We ran GGA-PBEsol on B substituting for C (next to 3 Hf, 1 Nb and 2 Ta) in Hf2TaNbC4 (P2/m) (25% B) and found that its lattice constant a is 5.570 Å, its lattice constant b is 3.214 Å, its lattice constant c is 5.588 Å, its mean distance from the doped site to its 6 nearest neighbours is 2.294 Å and its change in volume per atom is 2.323 %.
We ran GGA-PBE on α-Si3N4 (P31c) and found that its lattice constant a is 7.834 Å and its lattice constant c is 5.679 Å. Measurements on Si3N4 (P31c) find a = 7.818, c = 5.591 Å (α, single crystal, X-ray diffraction).
We ran GGA-PBEsol on ordered PtNiGe$_{0.75}$Si$_{1.25}$ (Pm, monoclinic) and found that its lattice constant a is 5.391 Å, its lattice constant b is 3.505 Å and its lattice constant c is 11.75 Å.
When hcp technetium is calculated with GGA-PBEsol, the lattice constant a is 2.722 Å, the lattice constant c is 4.355 Å, the density is 11.63 g/cm³, the mean distance to the nearest neighbour is 2.685 Å and the shortest distance between two atoms is 2.685 Å. As measured, Tc (P63/mmc) has a = 2.74, c = 4.399 Å (hcp, 293 K) and a density of 11.46 g/cm³ (293 K, macroscopic).
We ran GGA-PBE on the As$_{Te}$ defect in Te (tellurium) (P3$_{1}$21, trigonal) (1 in 27) (remark: doubtful: the k-mesh, or the interpolation on it, may be too coarse) and found that its lattice constant a is 4.567 Å, its lattice constant c is 5.931 Å and its change in volume per atom is -1.836 %.
We ran LDA on Ta$_{2}$Si (ditantalum silicide) (I4/mcm, tetragonal) and found that its lattice constant a is 6.093 Å and its lattice constant c is 5.010 Å. Measurements on it find a = 6.157, c = 5.039 Å (Al2Cu type, tetragonal).
When the F$_{O}$ defect in rutile-type silica (1 in 16) is calculated with r²SCAN, the lattice constant a is 4.263 Å, the lattice constant c is 2.690 Å, the mean distance from the doped site to its 3 nearest neighbours is 1.986 Å and the change in volume per atom is 4.530 %.
When Ir$_{3}$Co$_{7}$ intermetallic (P3m1, trigonal) is calculated with GGA-PBEsol, the lattice constant a is 2.600 Å and the lattice constant c is 20.15 Å.